Simulation summary

r2SCAN+rVV10 predicts that a neutral N atom on Si's site in hydrogen-covered 4H-SiC(11$\bar{2}$0) (1.07 nm² cell) (remark: includes a rearrangement of the surface; the dopant has lost some of that site's bonds) has a Bader charge of the N atom in the top atomic layer of -0.94 e, a Bader partial charge on nitrogen in the 2nd atomic layer of -0.81 e, a q(N) from Bader partitioning, layer 3 of -0.75 e and a Bader atomic charge of N in the fourth atomic layer from the surface of -0.73 e.